DFT results

Within Boltzmann equation in r2SCAN, with Ga's mass set to 54.9, wolframite-type GaTaO4 (P2/c) (temperature: 300, mass of: Ga, mass: 54.9) is found to have an orientation-averaged phonon thermal conductivity at 300 K from the Boltzmann transport equation using r²SCAN and a modified mass for one element of 9.48 W m⁻¹ K⁻¹, a r2SCAN Boltzmann-transport lattice thermal conductivity κ_l along the best-conducting direction at 300 K after mass substitution on one element of 11.62 W m⁻¹ K⁻¹, a lattice thermal conductivity along the least conductive direction at 300 K (BTE, r2SCAN, one element's atomic mass modified) of 6.83 W m⁻¹ K⁻¹, a ratio of κ_ph along the most conductive direction to that along the least conductive at 300 K with one element assigned a different mass (Boltzmann transport, r²SCAN meta-GGA) of 1.70, a κ_lat (avg., isotopically pure, 300 K, r2SCAN-BTE, mass of one element modified) of 9.50 W m⁻¹ K⁻¹ and an average phonon linewidth-to-frequency ratio at 300 K from the r2SCAN Boltzmann transport equation with the mass of one element modified of 1.76 %.
Within phonons at Γ and the response to a field (r2SCAN+rVV10), tetragonal Cu2MgSnTe4 (I-42m, #121) is found to have a DC dielectric constant specified in the AMSET settings of 13.5 and a polar phonon effective energy ħω_eff of 24 meV.
orthorhombic manganese tetraboride (Pnnm, #58) was studied in r2SCAN, where its width of the energy window where the principal components of Re ε differ in sign equals 0.02 eV, its CIELAB chroma equals 1, its color coordinate L* equals 72, its red–green coordinate a* equals 1, its CIELAB yellow-blue coordinate b* equals 0.0 and its smallest principal plasma frequency ħω_p equals 1.48 eV.
RhPSe (P213) was studied in r2SCAN+rVV10, where its B_0 equals 165 GPa.
tetragonal CdS2Zn (P-4m2, #115) was studied in r2SCAN, where its formation energy from the elements equals -0.88 eV/atom.
cubic perovskite BaNbO3 was studied in PBEsol, where its Allen–Dynes logarithmic average frequency equals 36.7 meV and its product λ⟨ω²⟩ of EPC constant and mean square phonon frequency equals 452 meV².
Within HSE06, monoclinic Al3F2KMg2O10Si2 (C2, #5) is found to have a calculated E_g (direct) of 6.95 eV.
monoclinic Ca2LaO6Ru (Pc, #7) was studied in HSE06 (remark: without scattering by spins), where its lattice thermal conductivity along the a axis at 300 K from the Boltzmann transport equation with HSE06 equals 2.09 W m⁻¹ K⁻¹, its HSE06 phonon thermal conductivity in the b direction at 300 K from Boltzmann transport theory equals 2.14 W m⁻¹ K⁻¹, its BTE-predicted c-direction phonon thermal conductivity κ_ph at 300 K in HSE06 equals 2.01 W m⁻¹ K⁻¹, its mean phonon thermal conductivity κ_ph at 300 K for isotopically pure material (Boltzmann transport, HSE06) equals 2.09 W m⁻¹ K⁻¹ and its κ_L along the highest-κ_L direction (BTE, HSE06, 300 K) equals 2.14 W m⁻¹ K⁻¹.